Compound; Symmetry; Theory; Result
TaI₃Br; No. 12; rVV10; "G_Hill 9.96 GPa; E_Hill 25.63 GPa; polycrystalline Poisson's ratio ν (Hill average) 0.287"
Rh₄AuPb₃; No. 123; PET-OMat-S (machine-learned potential); "G_Hill 24.08 GPa; E_Hill 67.89 GPa; C11 153.6 GPa; C12 101.7 GPa; C13 115.6 GPa; C33 154.7 GPa"